[DFT (r2SCAN)] P-for-Si substitution at the (114)[1-10] symmetric tilt grain boundary in WSi2 with the C11b structure, substituting for Si 1.7 Å from the boundary plane, one solute atom per 0.82 nm² (remark: not checked against measurements): ΔE_seg from a substitutional site in bulk WSi2 (negative = attractive) = -0.35 eV